Crystal	Functional	Remark	s.d. over sites of ΔE(hydride → OH next to two trapped electrons) for q = -1 [eV]
interstitial H in amorphous In-Zn oxide (In:Zn = 1:5)	HSE06 hybrid DFT	a learned potential made the glass; not checked against measurements; some of its traps are shallow in r2SCAN, and may ionise in a larger cell	0.45